Calculated properties

Within PBEsol, ThNi2Si2 (I4/mmm) is found to have a resistivity at 300 K of 17.2 μΩ cm.
Within r²SCAN, ScPdAu₃ intermetallic (No. 8) is found to have a resistivity at 300 K of 13.2 μΩ cm.